wurtzite ZnO (space group P63mc), P on O's site, charge -1, C3v symmetry, atom: the defect's P, with 4 Zn as neighbours; PBEsol at r2SCAN's lattice; single-atom (Einstein) wavenumber (stiffest axis, with all other atoms held) 368 cm-1